ordered Mg0.75Zn0.25Se (P-43m, No. 215); GGA-PBEsol; CBM effective mass: 0.16 m₀
HfPtS2Se2 (Pm); optB88-vdW (remark: doubtful); CBM effective mass: 0.53 m₀
Sc2AlGaSiO8 (Cm, No. 8); r²SCAN; CBM effective mass: 1.14 m₀
Mg2SnSiN4 (Pc); GGA-PBE; CBM effective mass: 0.26 m₀
ordered MgSn0.5Si0.5P2 (I-4, No. 82); PBEsol+SOC; CBM effective mass: 0.51 m₀
W2MoS3Se3 (Cm, No. 8), 2D slab, 2L; PBE+D3(BJ) (remark: doubtful); CBM effective mass: 0.82 m₀
SnGeS2Se2 (Pm); PBE+D3 (remark: doubtful: the gap is so narrow that the bands may be inverted); CBM effective mass: 0.41 m₀
ordered HfSTe0.5Se0.5 (P-1, No. 2); LDA (remark: doubtful: the gap is so narrow that the bands may be inverted); CBM effective mass: 0.46 m₀
ordered Ge0.5Si0.5CrTe3 (R3, No. 146); r²SCAN; CBM effective mass: 0.76 m₀
ordered KI0.25Br0.5Cl0.25 (I4/mmm, No. 139); r²SCAN; CBM effective mass: 0.35 m₀
ordered Mg0.5Cd0.5Te0.75Se0.25 (C2, No. 5); PBE+D3; CBM effective mass: 0.11 m₀
HfTiSnSiO8 (I-4m2); GGA-PBEsol; CBM effective mass: 2.16 m₀